compound  symmetry  method  ΔHf [eV/atom]
NaLiV2S4  P-3m1  RPA@r²SCAN  -1.3
Co2AlSn  I4/mmm  GGA-PBEsol  -0.3